Formula	System	Method	Remark	Average adsorption energy per O atom relative to H2O(g) − H2(g), negative if exothermic [eV]
a layer of atomic O on the W(110) surface	10.5 O atoms/nm²	RPBE on rescaled rev-vdW-DF2 geometries	the same calculation in rev-vdW-DF2 missed its lab check on pure metals	-1.33
a layer of atomic O on the Al/Ru-terminated RuAl(110) surface	5.3 O atoms/nm²	BEEF-vdW on rescaled rev-vdW-DF2 geometries	the same calculation in rev-vdW-DF2 missed its lab check on pure metals	-0.71
a layer of atomic O on the Ru(10-10) surface	10.1 O atoms/nm²	rev-vdW-DF2	this method missed its lab check on pure metals	-0.20